PBEsol on rescaled r²SCAN geometries predicts that chlorine trapped by the boron vacancy in zirconium diboride in P6/mmm (Cl with 3 B and 6 Zr neighbors) (remark: not checked against measurements) has a ZPE-uncorrected E_bind(Cl_i–vacancy) with attraction taken as positive of 6.78 eV and an Eb(Cl–vacancy) for interstitial Cl (positive = bound, incl. r²SCAN ZPE) of 6.84 eV.